Q: What does vdW-DF-C09 give for HgZn₂O₃ in R3 ((0001) plane strained biaxially by +2.4%)?
A: The energy relative to the unstrained cell is 5.982 meV/atom and the mean in-plane stress, positive in tension is 2.904 GPa.

Q: What does TPSS give for Mn₅Se₈ in C2/m?
A: The density of states within about 0.4 eV of the Fermi level is 0.621 states/eV per atom, the spin polarisation near the Fermi level is 4.96 % and the largest spin moment on one atom is 2.931 μB.

Task: estimate the PBEsol result for ZnCdGeSiO₆ in R3.
Answer: volume 10 Å³ per atom

Task: estimate the r²SCAN result for Zr₂CN in C2/m.
Answer: density of states within about 0.2 eV of the Fermi level 0.243 states/eV per atom